Calculated properties

r2SCAN+rVV10 gives the (101̄0)-oriented 180° domain wall in GaN with the wurtzite structure (zigzag 180° wall with IDB* atomic structure, +2% biaxial strain ⊥ P_s) a mean bond length d_av of Ga away from the domain wall of 1.964 Å, a mean bond length d_av of Ga in the domain-wall layer of 1.960 Å and a d_mean(Ga) at the domain-wall-motion transition state of 1.976 Å.
r2SCAN+rVV10 predicts that a rutile TiO₂ supercell (8 formula units) containing 1 oxygen vacancy and 2 Ga substituting for Ti ((101) film strained to lattice-match MoO₂, minimum-energy configuration among those sampled, P1 space group) (remark: not checked against measurements; for one orientation of the dopants) has a mean bond distance around Ga of 1.940 Å, a shortest Ga bond length of 1.864 Å, an effective coordination number of Ga of 4.8, a maximum atomic displacement of Ga relative to its ideal position of 0.42 Å, a mean bond distance around Ti of 1.944 Å and a shortest Ti bond length of 1.731 Å.
r2SCAN+rVV10 predicts that the 180° domain wall on (21-30) in wurtzite Ga0.500Sc0.500N (an IDB* with a kink every 2½ cells, whose step moves those kinks, one random arrangement of 216 sites) has a mean bond length d_av of Ga away from the domain wall of 1.973 Å, a mean bond length d_av of Sc away from the domain wall of 2.090 Å, a mean bond length d_av of Ga in the domain-wall layer of 1.977 Å and a mean bond length d_av of Sc in the domain-wall layer of 2.095 Å.
r2SCAN+rVV10 predicts that brookite TiO₂ with 2 substitutional Ga_Ti and 1 V_O in 16 formula units (most stable configuration found, fully relaxed cell, P1 symmetry) (remark: not checked against measurements; the brookite cell's phonons weren't tested) has a mean bond distance around Ga of 1.918 Å, an effective coordination number of Ga of 4.9, a mean bond distance around Ti of 1.938 Å and an effective coordination number of Ti of 5.7.
r2SCAN+rVV10 predicts that the (314̄0)-oriented 180° domain wall in GaP with the wurtzite structure (IDB* inversion domain boundary, kinks every 3½ unit cells, wall step by motion of these kinks) has a mean bond length d_av of Ga away from the domain wall of 2.354 Å, a mean bond length d_av of Ga in the domain-wall layer of 2.349 Å and a d_mean(Ga) at the domain-wall-motion transition state of 2.346 Å.
r2SCAN+rVV10 gives perovskite SrHfO₃ with 1 Ga and 1 Nb both substituting for Hf per 8 formula units (minimum-energy configuration among those examined, no residual stress, sp. gr. P1̄) (remark: not checked against measurements) a mean bond distance around Ga of 2.013 Å, a shortest Ga bond length of 1.984 Å, an effective coordination number of Ga of 5.9, a maximum atomic displacement of Ga relative to its ideal position of 0.00 Å and a maximum atomic displacement of O relative to its ideal position of 0.49 Å.
r2SCAN+rVV10 predicts that the (101̄0)-oriented 180° domain wall in Ga₀.₈₇₀Sc₀.₁₃₀N with the wurtzite structure (IDB* zigzag inversion boundary, a single random decoration of 216 lattice sites) has a mean bond length d_av of Ga away from the domain wall of 1.951 Å, a mean bond length d_av of Sc away from the domain wall of 2.065 Å, a mean bond length d_av of Ga in the domain-wall layer of 1.946 Å and a mean bond length d_av of Sc in the domain-wall layer of 2.067 Å.
r2SCAN+rVV10 predicts that the (101̄0)-oriented 180° domain wall in Ga₀.₇₅₀Sc₀.₂₅₀N with the wurtzite structure (IDB* zigzag inversion boundary, a single random decoration of 216 lattice sites) has a mean bond length d_av of Ga away from the domain wall of 1.957 Å, a mean bond length d_av of Sc away from the domain wall of 2.073 Å, a mean bond length d_av of Ga in the domain-wall layer of 1.951 Å and a mean bond length d_av of Sc in the domain-wall layer of 2.077 Å.
r2SCAN+rVV10 predicts that a rutile TiO₂ supercell (8 formula units) containing 1 oxygen vacancy and 2 Ga substituting for Ti (most stable configuration found, (110)-oriented film, 0% in-plane biaxial strain, Cm symmetry) (remark: not checked against measurements; for one orientation of the dopants) has a mean bond distance around Ga of 1.922 Å, a shortest Ga bond length of 1.870 Å, an effective coordination number of Ga of 4.9, a maximum atomic displacement of Ga relative to its ideal position of 0.37 Å, a mean bond distance around Ti of 1.940 Å and a shortest Ti bond length of 1.745 Å.
r2SCAN+rVV10 predicts that the 180° domain wall on (11-20) in wurtzite Ga0.875Sc0.125N (the armchair inversion boundary, one random arrangement of 240 sites) has a mean bond length d_av of Ga away from the domain wall of 1.951 Å, a mean bond length d_av of Sc away from the domain wall of 2.064 Å, a mean bond length d_av of Ga in the domain-wall layer of 1.946 Å and a mean bond length d_av of Sc in the domain-wall layer of 2.060 Å.
r2SCAN+rVV10 gives perovskite SrTiO₃:La,Ga (1 La_Sr + 1 Ga_Ti per 8 f.u.) (one SQS supercell relaxed to zero stress, P1 symmetry) (remark: not checked against measurements; its symmetry isn't settled) a mean bond distance around Ga of 1.977 Å, a shortest Ga bond length of 1.969 Å, an effective coordination number of Ga of 6, a maximum atomic displacement of Ga relative to its ideal position of 0.02 Å and a maximum atomic displacement of O relative to its ideal position of 0.29 Å.
r2SCAN+rVV10 predicts that the (101̄0)-oriented 180° domain wall in Ga₀.₉₁₇B₀.₀₈₃N with the wurtzite structure (IDB* zigzag inversion boundary, a single random decoration of 216 lattice sites) has a mean bond length d_av of Ga away from the domain wall of 1.940 Å, a mean bond length d_av of B away from the domain wall of 1.651 Å, a mean bond length d_av of Ga in the domain-wall layer of 1.933 Å and a mean bond length d_av of B in the domain-wall layer of 1.640 Å.
r2SCAN+rVV10 gives (Ga, Sb) co-doped TiO₂ in the α-PbO₂ structure (1 Ga and 1 Sb on Ti sites per 8 f.u.) (most stable configuration found, fully relaxed cell, C2 symmetry) (remark: not checked against measurements; the α-PbO2-type cell's phonons weren't tested) a mean bond distance around Ga of 1.978 Å, an effective coordination number of Ga of 5.7, a mean bond distance around Ti of 1.945 Å, an effective coordination number of Ti of 5.6, a mean bond distance around Sb of 1.979 Å and an effective coordination number of Sb of 6.